Computed values

| formula | space group | method | result |
|---|---|---|---|
| Al5GaHf2 | Pbam | r²SCAN | Bader partial charge averaged over Hf sites 0.79 e; Bader partial charge averaged over Ga sites -0.99 e; Bader partial charge averaged over Al sites -0.12 e |
| MnSrF5 | C2/c | r²SCAN+U | Bader partial charge averaged over Sr sites 1.75 e; Bader partial charge averaged over Mn sites 2.06 e; Bader partial charge averaged over F sites -0.76 e |
| UCs2Cl7 | C2/c | r²SCAN+U | Bader partial charge averaged over Cs sites 0.90 e; Bader partial charge averaged over U sites 2.57 e; Bader partial charge averaged over Cl sites -0.62 e |
| Ir3La6As | P2_1/m | r²SCAN | Bader partial charge averaged over La sites 1.31 e; Bader partial charge averaged over Ir sites -2.04 e; Bader partial charge averaged over As sites -1.75 e |
| PdMnTe2 | R3m | r²SCAN+rVV10 | Bader partial charge averaged over Mn sites 0.90 e; Bader partial charge averaged over Pd sites -0.35 e; Bader partial charge averaged over Te sites -0.28 e |
| Rh3MgB | Pm-3m | r²SCAN | Bader partial charge averaged over Mg sites 1.63 e; Bader partial charge averaged over Rh sites -0.54 e; Bader partial charge averaged over B sites -0.01 e |
| VTa3Se6 | P6_322 | r²SCAN | Bader partial charge averaged over Ta sites 1.47 e; Bader partial charge averaged over V sites 1.29 e; Bader partial charge averaged over Se sites -0.95 e |
| Cr6MgP4 | P-6m2 | r²SCAN | Bader partial charge averaged over Mg sites 1.65 e; Bader partial charge averaged over Cr sites 0.76 e; Bader partial charge averaged over P sites -1.55 e |